{"compound": "tetragonal titanium rhodium antimonide (Ti5RhSb2)", "space_group": "I4/mcm, No. 140", "method": "r²SCAN", "mean Bader charge (Ti) [e]": 1.08, "mean Bader charge (Rh) [e]": -1.90, "mean Bader charge (Sb) [e]": -1.75}
{"compound": "tetragonal intermetallic HfTiMoAl", "space_group": "P4mm, No. 99", "method": "r²SCAN", "mean Bader charge (Hf) [e]": 0.99, "mean Bader charge (Ti) [e]": 1.07, "mean Bader charge (Mo) [e]": -1.30, "mean Bader charge (Al) [e]": -0.75}
{"compound": "orthorhombic calcium rhodium silicide (CaRhSi2)", "space_group": "Pnma, No. 62", "method": "r²SCAN", "mean Bader charge (Ca) [e]": 1.38, "mean Bader charge (Rh) [e]": -1.05, "mean Bader charge (Si) [e]": -0.16}
{"compound": "Tl2UO2S2", "space_group": "C2/m", "method": "r2SCAN+rVV10", "mean Bader charge (Tl) [e]": 0.70, "mean Bader charge (U) [e]": 2.65, "mean Bader charge (O) [e]": -0.99, "mean Bader charge (S) [e]": -1.03}